First-principles data

crystal  space group  theory  ε′(633 nm)  imaginary relative permittivity (2nk) at 633 nm
BaPdAuSb<sub>2</sub>  P2<sub>1</sub>/m  r²SCAN+rVV10  -0.16  11
Ba<sub>2</sub>RhPdIn<sub>4</sub>  Amm2  DFT-r2SCAN  -2.1  15
Hf<sub>2</sub>CN  P4/mmm  DFT-r2SCAN  -4.1  3.9
BaIr<sub>3</sub>Si<sub>7</sub>  R-3c  DFT-r2SCAN  14  13
ScNi<sub>4</sub>Al<sub>3</sub>  R-3m  DFT-r2SCAN  -1.8  13
ScPtAs  F-43m  DFT-r2SCAN  19  12
MgPt<sub>2</sub>Si  Cmcm  DFT-r2SCAN  -1.9  15
Ti4CSb2N  P-3m1  DFT-r2SCAN  -3.6  19